Calculated properties

r²SCAN+rVV10 gives the band of the Si-O stretch of OH bonded to Si (mixed with the motion of the slab's own bonds; 2 modes per cell) at the reacting site before the step O-HfCl3* + NH3 → O-HfCl2(NH2)* + HCl (earlier: HfCl4 binds at O-H and loses Cl as HCl) on α-cristobalite SiO2(101) with 4.9 single silanols per nm² (1.6 nm² cell) (remark: such values missed their lab check in r2SCAN+rVV10) a harmonic wavenumber of the band's lowest mode of 967 cm-1, a harmonic wavenumber of the band's highest mode of 988 cm-1, a harmonic wavenumber (as seen by a field normal to the surface) of 973 cm-1 and a harmonic wavenumber (as seen by a field parallel to the surface) of 983 cm-1.
r²SCAN gives V on Ru's site in amorphous Ru50Zr50 (mean over sites) (remark: not checked against measurements; a learned potential made the glass) a substitution energy (against bulk V and bulk Ru) of 0.85 eV.
HSE predicts that interstitial H near the interface of Hf₀.₅Zr₀.₅O₂/SiO₂ on Si(001) (1.7 Å on the SiO₂ side of interface 2, the first interface of SiO₂ with Hf₀.₅Zr₀.₅O₂, bonds to 1 O (q = +1), to 2 Hf (q = -1)) (remark: one site in one model) has a net spin moment (charge state +1) of 0.00 μB, a length of the H atom's shortest bond, to O (charge state +1) of 0.971 Å and an intrinsic atomic orbital (IAO) charge of the H atom (charge state +1) of 0.41 e.
BEEF-vdW on rescaled rev-vdW-DF2 geometries predicts that one tantalum atom incorporated on the silicon sublattice of ScSi at 0.4 Å below the scandium-terminated (010) face (axis convention c < a < b) (remark: the same calculation in rev-vdW-DF2 missed its lab check on pure metals) has a substitution energy (Ta taken from solid Ta, Si returned to solid Si) of 3.65 eV.
PBEsol ΔSCF on r²SCAN+rVV10 geometries gives an F atom (in C4F6; bonded to C, and to Ti of the surface; F-C 1.32 Å, F-surface Ti 2.55 Å) of reacted hexafluorobutadiene (rearranged) on bare anatase TiO2(101) (coverage 0.86 per nm²) (remark: not checked against measurements; other products may be lower) a core-level F 1s binding-energy shift (relative to F bonded to C in gaseous C4F6, F-C 1.35 Å) of 0.54 eV.
DLPNO-CCSD(T)/CBS//B3LYP-D4 plus ωB97M-V/SMD solvation gives the aqueous Si(OSiH₃)(OH)₂-OSiH₃ + HF₂⁻ reaction (Si–O cleavage, SiO₂ cluster model) (1 M etchant, no further explicit water, associative path) (remark: this method missed its lab check; with so few waters the barrier may be far off) a Gibbs energy barrier at 25 °C (largest rise from the reactants or any minimum reached first) of 38.7 kJ/mol and a log10 of the Eyring rate per bond in s⁻¹ (25 °C, 1 mol/L of etchant) of 6.0.
HSE06 on r²SCAN geometries gives a Ga atom (bonded to 4 O; 4.00 Å from the defect) at an O vacancy (charge 0; the missing O was bonded to 2 Ga and 2 Zn; nearest metals Zn at 2.1 Å, Ga at 2.2 Å, Ga at 2.2 Å, Zn at 2.3 Å and Ga at 3.5 Å) in a-Ga-Zn-O (cation ratio Ga:Zn = 2:1) (remark: such values missed their lab check; a learned potential made the glass; the sign means little, as η is near 1) a quadrupole coupling C_Q of ⁷¹Ga of 18.7 MHz.
ωB97X-D3(BJ) predicts that the pre-reaction complex of the gas-phase ligand exchange Mo(CH₂CHCH₂)₄ + AlCl₃ → Mo(CH₂CHCH₂)₃Cl + Al(CH₂CHCH₂)Cl₂ (singlet spin state) has a Al-C distance (bond that the reaction forms) of 2.16 Å and a Al-C Mayer bond order (bond that the reaction forms) of 0.61.
LAK on r²SCAN geometries predicts that an In atom (bonded to 5 O; 3.57 Å from the defect) at interstitial H (charge -1; as H on metal; nearest metals In at 1.8 Å, In at 3.0 Å, Ga at 3.1 Å, Ga at 3.2 Å and Ga at 3.2 Å) in amorphous multicomponent oxide with In, Ga and Zn cations in a mole ratio of 1:4:1 (remark: such values missed their lab check, which had only other elements; a learned potential made the glass; usually not the lowest form at this charge; includes a lasting rearrangement of the glass) has a quadrupole coupling C_Q of ¹¹⁵In of 230 MHz.
DD-PBE0 on HSE06 geometries predicts that C on O's site next to Sc on Hf's site in HfZrO4 in Pc (polar orthorhombic phase, Hf and Zr in alternate (001) planes, charge 0, spin 1/2, on the O site with 2 Hf and 1 Zr at a mean 2.11 Å, about C1 symmetry, nucleus: O with 2 Hf at 2.13 to 2.18 Å and 2 Zr at 2.16 to 2.28 Å, 4.39 Å from the atom with the most spin) (remark: this charge is never the stable one) has an isotropic ¹⁷O hyperfine coupling a of -9.03 MHz, an axial ¹⁷O hyperfine coupling b (A∥ = a + 2b) of -3.14 MHz, a quadrupole coupling eQVzz/h of ¹⁷O of -1.31 MHz and a net spin on the atom (in its Voronoi cell) of 0.018 electrons.
r²SCAN+rVV10 gives the band of the Si-H stretch of SiH bonded to Ge and two Si (one mode per cell) beside the reacting site before the step AsH3(g) → AsH2* + H* (at two bonded surface atoms (bare Ge and bare Ge)) on Si(110) with adsorbed H covering the rest of the surface (A_cell = 1.3 nm²) a mean length of the stretching bonds of 1.497 Å and a Cartesian force constant between the bond's two atoms (along the bond) of 15.6 eV/Å².
rev-vdW-DF2 predicts that Ti(CH3CH(CH2)O) adsorbed on Si/Ti-terminated Ti5Si3(0001) (remark: this method missed its lab check) has a formation energy (against Ti(s), CH4(g), H2O(g) and H2(g)) of -0.42 eV.